Simulation summary

Task: estimate the r2SCAN result for orthorhombic NaBiO3 (sodium bismuth oxide) (space group Pnna, No. 52).
Answer: bulk modulus 89 GPa

Q: What does r2SCAN give for cubic Th-Pt-Bi compound Th3Pt3Bi4 (space group I-43d, No. 220)?
A: The volume is 25.8 Å³/atom.

Q: What does PBE give for trigonal SrTa2O6 (strontium tantalum oxide) (space group P-31m, No. 162)?
A: The magnetization M is 0.00 μ_B/atom.

Q: What does DFT (r2SCAN) give for CsFeO2 (space group Fd-3m) (start: r²SCAN)?
A: The band gap of the r2SCAN starting point for G0W0 is 3.04 eV.

Task: estimate the r2SCAN+rVV10 result for orthorhombic ReCl4 (rhenium chloride) (space group Cmce, No. 64).
Answer: computed smallest direct gap 0.86 eV

Q: What does PBE give for CdI3Br (space group Fddd)?
A: The volume is 143.4 Å³/atom.

Task: estimate the r2SCAN result for rhombohedral KY5Ag4O10 (potassium yttrium silver oxide) (space group R-3m, No. 166).
Answer: ρ 5.45 g/cm³ and cohesive energy per atom 5.65 eV atom⁻¹

Q: What does r2SCAN0 give for tetragonal Cs3Ca2Br7 (cesium calcium bromide) (space group I4/mmm, No. 139)?
A: The formation enthalpy is -2.30 eV atom⁻¹.